DFT results

| formula | symmetry | theory | mixing enthalpy with respect to Pmc21 In2PAs and Pmc21 Ga2PAs [meV atom⁻¹] |
|---|---|---|---|
| In5Ga3P4As4 | Cm | GGA-PBEsol | 22.83 |